DFT results

compound & space group & theory & binding energy per atom relative to free atoms (SOC included) [eV atom⁻¹] \\
\hline
H$_{6}$IrLa & R$\bar{3}$m, no. 166 & r²SCAN & 3.54 \\
Li$_{2}$O$_{3}$Ta & C2/m, no. 12 & r²SCAN & 5.76 \\